First-principles data

According to r2SCAN meta-GGA, Hf4Nb4TlSi8Sb4Te4 (Cmmm) has a volumetric mass density of 7.71 g cm⁻³, an energy relative to competing phases of 38 meV per atom, a cohesive energy of 4.99 eV atom⁻¹ and a D(EF) of 0.21 per eV per atom.
According to r2SCAN meta-GGA, BiCdO2I (Cmcm, No. 63) has a volumetric mass density of 7.50 g cm⁻³, an energy relative to competing phases of 53 meV per atom and a cohesive energy of 3.18 eV atom⁻¹.
According to r2SCAN+rVV10, CsAc2CuTeSe3 (Cmcm) has a volumetric mass density of 6.21 g cm⁻³, an energy relative to competing phases of 39 meV per atom and a cohesive energy of 4.64 eV atom⁻¹.
According to optB86b-vdW, Cs2LiMgAsSe (C2/m, No. 12) has a volumetric mass density of 4.20 g cm⁻³ and an energy relative to competing phases of 42 meV per atom.
At the r2SCAN meta-GGA level, Y2Ti2Ge2N (I4/mmm, No. 139) shows a volumetric mass density of 5.64 g cm⁻³, a cohesive energy of 5.54 eV atom⁻¹ and a D(EF) of 0.495 per eV per atom.
According to r2SCAN meta-GGA, Ir8Zn24B (P-1, No. 2) has a volumetric mass density of 11.54 g cm⁻³, an energy relative to competing phases of 69 meV per atom, a cohesive energy of 3.17 eV atom⁻¹ and a D(EF) of 0.31 per eV per atom.
At the r2SCAN meta-GGA level, Mg2Al2Ge2O9 (P-3c1) shows a volumetric mass density of 4.65 g cm⁻³, an energy relative to competing phases of 60 meV per atom and a cohesive energy of 5.54 eV atom⁻¹.
According to r2SCAN meta-GGA, La7In3O2 (I4/mmm, No. 139) has a volumetric mass density of 6.55 g cm⁻³, an energy relative to competing phases of 45 meV per atom, a cohesive energy of 4.76 eV atom⁻¹ and a D(EF) of 0.42 per eV per atom.
At the r2SCAN meta-GGA level, Zr5Si4 (P63/mcm) shows a volumetric mass density of 5.71 g cm⁻³, an energy relative to competing phases of 94 meV per atom, a cohesive energy of 6.09 eV atom⁻¹ and a D(EF) of 0.42 per eV per atom. Measurements on Zr5Si4 (P41212) find a density of 5.682 g/cm³ (X-ray).
At the r2SCAN meta-GGA level, Na2W2O7 (sodium ditungstate) (P2_1/c, No. 14) shows a volumetric mass density of 5.96 g cm⁻³, an energy relative to competing phases of 6 meV per atom and a cohesive energy of 5.79 eV atom⁻¹.
According to r2SCAN+D4, TeSe4 (Cc, No. 9) has a volumetric mass density of 4.48 g cm⁻³ and an energy relative to competing phases of 110 meV per atom.
At the r2SCAN meta-GGA level, NaAlGeO4 (Pna2_1, No. 33) shows a volumetric mass density of 3.21 g cm⁻³, an energy relative to competing phases of 9 meV per atom and a cohesive energy of 5.27 eV atom⁻¹.
According to r2SCAN meta-GGA, ScMoGaGe3 (C2, No. 5) has a volumetric mass density of 7.26 g cm⁻³, an energy relative to competing phases of 137 meV per atom, a cohesive energy of 4.29 eV atom⁻¹ and a D(EF) of 0.39 per eV per atom.
According to r2SCAN meta-GGA, Gd2Hf3 (Cmcm) has a volumetric mass density of 10.56 g cm⁻³, an energy relative to competing phases of 83 meV per atom, a cohesive energy of 5.34 eV atom⁻¹ and a D(EF) of 0.84 per eV per atom.
At the r2SCAN meta-GGA level, GdNi3Co4O12 (Im-3, No. 204) shows a volumetric mass density of 7.08 g cm⁻³, an energy relative to competing phases of 41 meV per atom and a cohesive energy of 5.06 eV atom⁻¹.
At the r2SCAN meta-GGA level, TlCdB5O10 (P2_1/c, No. 14) shows a volumetric mass density of 5.45 g cm⁻³, an energy relative to competing phases of 25 meV per atom and a cohesive energy of 5.86 eV atom⁻¹.